DFT results

## amorphous InGaZnO4, In atom (bonded to 5 O at 2.07 to 2.21 Å), pristine, quenched model 1
r²SCAN with semicore states results
remark: such values missed their lab check, which had only other elements; a learned potential made the glass; the sign means little, as η is near 1
quadrupole coupling C_Q of ¹¹⁵In: 192 MHz